Simulation summary

At the r2SCAN meta-GGA level, HfMgO6Sc2 [R3] shows an atomic volume of 11.6 A^3/atom.
According to HSEsol, Cl2I2InNaRb2 [P2/m] has an atomic volume of 37.5 A^3/atom.
According to MS1, ZrMoSi4C6 [Pmm2] has an atomic volume of 11.7 A^3/atom.
According to r2SCAN meta-GGA, Ir2RhV [P4/mmm] has an atomic volume of 13.7 A^3/atom.
According to HSE06 hybrid DFT, HfTa3CN3 [Pm-3m] has an atomic volume of 10.9 A^3/atom.
At the r2SCAN meta-GGA level, Na2PbGeS4 [I-42m] shows an atomic volume of 24.2 A^3/atom.
According to SevenNet-l3i5 (machine-learned potential), Ag3Pt2 [Immm] has an atomic volume of 17.0 A^3/atom.
According to N12, MgCu2GeSe4 [I-42m] has an atomic volume of 22.4 A^3/atom.
At the DFT (PBEsol) level, Mo3N6VZr2 [P312] shows an atomic volume of 10.3 A^3/atom.
At the vdW-DF-cx level, Nb3O8W [Pm-3m] (uniaxial strain ε = +0.8% along [111]) shows an atomic volume of 10.3 A^3/atom.
According to PET-OMAD-S (machine-learned potential), In3Na3S5Se [P31m] has an atomic volume of 21.5 A^3/atom.
At the PBEsol+U level, BiCaO6SbTi [R3] shows an atomic volume of 13.8 A^3/atom.
At the HSE06 hybrid DFT level, As3Ge2PZn2 [C2] shows an atomic volume of 22.1 A^3/atom.
At the HSE06 hybrid DFT level, Ba4CaTe5 [I4/mmm] shows an atomic volume of 41.7 A^3/atom.
According to DFT (PBEsol), SSe3Sn5Te [R3m] has an atomic volume of 26.6 A^3/atom.
At the BEEF-vdW level, BiCdGeP [I212121] shows an atomic volume of 29.6 A^3/atom.
According to PET-MAD-S 1.6+D3(BJ) (machine-learned potential), Cu2GaInO4 [Pnnm] has an atomic volume of 12.1 A^3/atom.
At the HSE06 hybrid DFT level, SnSiGe2 [P3m1] (+3% uniaxial strain along [1-100]) shows an atomic volume of 25.4 A^3/atom.
At the r2SCAN+D3(BJ) level, S5SeSn2Zr [P3m1] (biaxially strained by +1.6% in the (0001) plane) shows an atomic volume of 23.9 A^3/atom.
At the HSE06 hybrid DFT level, Al7As3P2Sb2 [R3m] shows an atomic volume of 23.9 A^3/atom.
According to vdW-DF3-opt2, Ag2ClI [P4/mmm] has an atomic volume of 24.8 A^3/atom.
At the DFT (PBEsol) level, CoFe2Pt5 [I4/mmm] shows an atomic volume of 13.8 A^3/atom.
At the PET-OMat-S (machine-learned potential) level, CoFe2Ir6 [P-31m] (biaxially strained by +1.5% in the (0001) plane) shows an atomic volume of 14.0 A^3/atom.
According to vdW-DF2, SrPbAlTaO6 [F-43m] has an atomic volume of 12.8 A^3/atom.